rock-salt zinc sulphide in Fm3̄m, #225 / DFT (PBEsol) / energy relative to zinc blende: 269.8 meV atom⁻¹
wurtzite CdSe in P63mc / WC (remark: doubtful: it includes the strain energy of another functional's geometry) / energy relative to zinc blende: 0.90 meV atom⁻¹
wurtzite zinc(II) selenide in P6₃mc, #186 / Stillinger-Weber (force field) / energy relative to zinc blende: 0.00 meV atom⁻¹
15R-silicon carbide in R3m, #160 / DFT (r2SCAN) / energy relative to zinc blende: -0.03 meV atom⁻¹
BN in Fmm2 / DFT-LDA (remark: doubtful: it includes the strain energy of another functional's geometry) / energy relative to zinc blende: 63.65 meV atom⁻¹